Simulation summary

Ta$_2$MnFe$_5$B$_2$ in P4/mbm
functional: r2SCAN
Bader volume averaged over Ta sites: 12.7 Å3
Bader volume averaged over Mn sites: 11.2 Å3
Bader volume averaged over Fe sites: 11.2 Å3
Bader volume averaged over B sites: 8.3 Å3

Cs$_3$PbCo$_2$F$_9$ in P$\bar{3}$m1
functional: r²SCAN+U
Bader volume averaged over Cs sites: 30.5 Å3
Bader volume averaged over Pb sites: 20.0 Å3
Bader volume averaged over Co sites: 9.5 Å3
Bader volume averaged over F sites: 14.1 Å3

Ac$_4$NiAl$_3$O$_{12}$ in I4/mmm
functional: r²SCAN+U
Bader volume averaged over Ni sites: 7.2 Å3
Bader volume averaged over Al sites: 3.2 Å3
Bader volume averaged over Ac sites: 18.9 Å3
Bader volume averaged over O sites: 11.7 Å3

ZnCr$_2$Se$_2$S$_2$ in F$\bar{4}$3m
functional: r2SCAN
Bader volume averaged over Zn sites: 14.1 Å3
Bader volume averaged over Cr sites: 10.1 Å3
Bader volume averaged over Se sites: 26.1 Å3
Bader volume averaged over S sites: 24.1 Å3

TlBi$_2$NbO$_6$ in R3
functional: r2SCAN
Bader volume averaged over Tl sites: 29.9 Å3
Bader volume averaged over Bi sites: 20.5 Å3
Bader volume averaged over Nb sites: 9.0 Å3
Bader volume averaged over O sites: 15.5 Å3

CaCr$_4$O$_8$ in R$\bar{3}$m
functional: r²SCAN+U
Bader volume averaged over Ca sites: 13.1 Å3
Bader volume averaged over Cr sites: 7.2 Å3
Bader volume averaged over O sites: 14.5 Å3

Ca$_2$Ag$_3$In$_5$ in Cmc2$_1$
functional: r2SCAN
Bader volume averaged over Ca sites: 15.1 Å3
Bader volume averaged over Ag sites: 25.0 Å3
Bader volume averaged over In sites: 26.3 Å3

RbC$_4$N$_5$ in P2$_1$/c
functional: r2SCAN
Bader volume averaged over Rb sites: 27.8 Å3
Bader volume averaged over C sites: 9.4 Å3
Bader volume averaged over N sites: 18.3 Å3